Ag2CuSn [Pmn21], at 12 GPa by PBEsol → calculated energy band gap 0.0 eV
Cs₃Bi [No. 225], on the lattice of Cs3Sb by GW (G₀W₀@PBEsol) → calculated energy band gap 0.9 eV; vs observed: unstrained Cs3Bi (β, Fm-3m): band gap 0.55 eV
WMoCoB₂ [No. 65] by PBE → calculated energy band gap 0.0 eV
AlN, +2.4% biaxial strain in the (11-20) plane, other dimensions held by PBE+D3 → calculated energy band gap 3.9 eV; vs observed: unstrained AlN (hexagonal, P63mc): band gap 5.9 eV (293 K)
SnSiO₄ [No. 173], -1% biaxial strain in the (0001) plane by PBE → calculated energy band gap 3.0 eV
LuInGa2O6 [P-3m1], -3% biaxial strain in the (0001) plane, other dimensions held by PBEsol (remark: doubtful) → calculated energy band gap 2.3 eV
CrFeAs2 [P-3m1], +1.5% biaxial strain in the (0001) plane, other dimensions held by WC → calculated energy band gap 0.0 eV
SnSi₂O₆ [No. 5] by PBE → calculated energy band gap 3.4 eV